When a Ta dopant on a Hf site (6-fold site) in Hf10VSnSb4 (C2, #5) (1-in-20 replacement) is calculated with DFT (r2SCAN), the substitutional energy is 0.47 eV. We ran DFT-PBEsol on the neutral Rh vacancy in Zr4RhGa (I422, #97) (24-atom supercell) and found that its near-Fermi-level density of states (DOS, window half-width ≈ 0.4 eV) is 1.052 states/eV per atom. When a two-dimensional (2D) nanosheet of Hf2ZrSnS8 (Pm, #6) (2 layers thick) is calculated with r²SCAN+rVV10, the theoretical VBM–CBM gap is 1.16 eV. When the neutral O vacancy (next to 2 Ni) in BiInNi2O6 (R3, #146) (relative to the pure elements, supercell of 40 atoms) is calculated with hybrid DFT (HSE06) (remark: doubtful: it includes the strain energy of another functional's geometry), the defect formation energy is -7.53 eV.